U2PuO6 in Immm was studied in r2SCAN+U, where its maximum sphere-projected spin moment equals 3.74 μ_B.